Calculated properties

KMo₃S₃(0001) surface (P6₃/m), 4.4-Å-thick slab
functional: PET-OMAD-S (machine-learned potential)
γ_surf: 0.94 J/m2

Mg₃SSeTe(100) surface (Imm2), 4.3-Å-thick slab
functional: DFT (r2SCAN)
remark: doubtful: it includes the strain energy of another functional's geometry
γ_surf: 0.42 J/m2

Co₂Cu₂Al(110) surface (Imm2), 6.2-Å-thick slab
functional: EAM (force field)
γ_surf: 1.55 J/m2

wolframite-type manganese molybdate(001) surface, 9.9-Å-thick slab
functional: DFT-PBE
remark: not the ground state
γ_surf: 0.60 J/m2